First-principles data

When Sr3CaHf4O12 in Pm is calculated with r2SCAN, the formation energy is -3.65 eV per atom. When AgAu3S2 in R-3m is calculated with r2SCAN, the density is 8.76 g/cm³, the energy above competing phases is 9 meV/atom and the cohesive energy is 3.30 eV/atom. When the (1-11) surface plane of PtICl in P-1 is calculated with r2SCAN+rVV10, the surface energy is 0.18 J/m². When an Al self-interstitial in Al4Si in I4/m is calculated with r2SCAN, the change of the cell's net moment with one Al atom added is 0.00 μB. When paraelectric lithium metaniobate in R-3c is calculated with HSE06, the calculated least direct gap is 4.05 eV. Experimentally, LiNbO3 (R3c) has a smallest direct gap of 4.3 eV (single crystal, 298 K, direct transition). We ran r2SCAN on the (010) surface plane of Ta3MoCo2 in Fmm2 (spin-paired calculation) and found that its surface energy is 2.98 J/m². We ran r2SCAN on BaSrPb2O6 in Pmc21 and found that its volume is 15.3 Å³ per atom. When a neutral N vacancy in Hf2ZnN in Cmcm (N-rich) is calculated with r2SCAN, the formation energy is 3.87 eV. We ran r2SCAN on Rb2HgO2 in I4/mmm and found that its net magnetic moment is 0.00 μB per atom. When Zn3Te2S in Cc is calculated with r2SCAN+rVV10, the formation energy is -0.65 eV per atom. We ran r2SCAN on HoNiIn4 in Cmcm (remark: 4f moments left out) and found that its net magnetic moment is 0.00 μB per atom. When a neutral Se vacancy in CsYCdSe3 in Cmcm is calculated with r2SCAN+rVV10, the change of the net moment by a vacancy is 0.00 μB. When Sc3Al2B2 in Cmmm is calculated with r2SCAN, the net magnetic moment is 0.00 μB per atom. When thorium dodecaboride in Fm-3m is calculated with r2SCAN+rVV10, the formation energy is -0.27 eV per atom. When the (110) surface plane of FeCo3 in Fm-3m is calculated with RPBE, the adsorption energy of whole H2 in RPBE is -0.17 eV. We ran r2SCAN+rVV10 on Tb7CoI12 in R-3 and found that its bulk modulus is 22 GPa. We ran r2SCAN+rVV10 on Sn4TeSe3 in Pm and found that its volume is 28.6 Å³ per atom. We ran r2SCAN on the (111) surface of LaOF in F-43m (remark: may be polar) and found that its surface energy is 0.96 J/m². We ran r2SCAN on Er3CuAl3Sn2 in P-62m and found that its bulk modulus is 82 GPa. When Zn4Ni5Te3O18 in C2/c is calculated with r2SCAN+U, the volume is 10.9 Å³ per atom. We ran r2SCAN on AcSn5 in Immm and found that its shear modulus is 26 GPa and its Young's modulus is 66 GPa. We ran G0W0 with spin-orbit coupling on RbYCdS3 in Cmcm and found that its calculated band gap is 4.28 eV. We ran r2SCAN on the (10-11) surface plane of TmAgPb in P-62m and found that its surface energy is 1.00 J/m². When NdCo2Ge2 in I4/mmm is calculated with r2SCAN, the shear modulus is 72 GPa and the Young's modulus is 178 GPa.